Compound	Theory	Remark	Minimum Au-Au distance [angstrom]
Σ41 (540)[001] symmetric tilt grain boundary in fcc Au	r²SCAN	may depend on the cell's size	2.69